transition-state theory on HSE06-D3(BJ)//r2SCAN+rVV10 predicts that HfCl4 adsorbed on a full inhibitor layer of benzoic acid (bound by PhCOOH + OH* → C7H5O2* + H2O; 5.0 per nm²), less one molecule per cell, on a-HfO2 with a surface OH coverage of 6.7 per nm² (A = 1.19 nm², P = 10 Pa) (remark: not checked against measurements; one patch of a glass that a learned potential made; with estimated vibrations) has a log10 θ_eq of the intact molecule at 250 °C, neglecting reactions of -7.1. optB88-vdW//r2SCAN+rVV10 gives the reaction O-H* + Si(NCO)4 → O-Si(NCO)3* + HNCO on SiOCH model surface of methylated a-SiO2 (2.8 Si-CH3/nm², 1.4 OH/nm²) (surface cell area 1.45 nm²) (remark: r2SCAN+rVV10 missed its lab check on barriers; one patch of a glass that a learned potential made; the slab may have a lower form) an energy barrier with respect to the adsorbed state of 1.44 eV and an apparent activation energy relative to the separated reactants of 0.38 eV. optB88-vdW//r2SCAN+rVV10 predicts that H2O adsorbed on a full inhibitor layer of trimethoxy(propyl)silane (bound by Si(nPr)(OMe)3 → SiC5H13O2* + CH3O*; 1.7 per nm²) on clean TiN(100) surface (surface cell area 1.78 nm²) (remark: r2SCAN+rVV10 missed its lab check on layers' densities and losses) has a molecular E_ads, negative for exothermic adsorption of -0.54 eV. transition-state theory on r2SCAN+rVV10 predicts that the reaction RuO4 → RuO3* + O* at a full inhibitor layer of butyltrihydroxysilane (bound by Si(nBu)(OH)3 → SiC4H11O3* + ½ H2; 5.1 per nm²) on bare Ru(0001) (1.57 nm² cell, gas at 10 Pa) (remark: not checked against measurements; from a constrained structure, not a true saddle; other bonds change too; with estimated vibrations) has a log k_b (base 10, backward reaction, s⁻¹) at 250 °C of 0.4. transition-state theory on r2SCAN+rVV10 predicts that dimethylbis(methylcyclopentadienyl)hafnium adsorbed on a full inhibitor layer of acetylacetone (enol) (bound by Hacac → C5H7O2* + ½ H2; 2.7 per nm²), less one molecule per cell, on clean tungsten (110) surface (surface cell area 1.48 nm²) (remark: not checked against measurements; with estimated vibrations) has an Arrhenius activation energy E_a,des for desorption of the intact molecule, T = 250 °C of 1.85 eV, a log10 of the desorption prefactor of the molecularly adsorbed species in s⁻¹ at 250 °C of 20.1, a common logarithm of k_des in s⁻¹ for the molecularly adsorbed species leaving intact at 150 °C of -1.9, a common logarithm of k_des in s⁻¹ for the molecularly adsorbed species leaving intact at 250 °C of 2.3 and a common logarithm of k_des in s⁻¹ for the molecularly adsorbed species leaving intact at 350 °C of 5.2.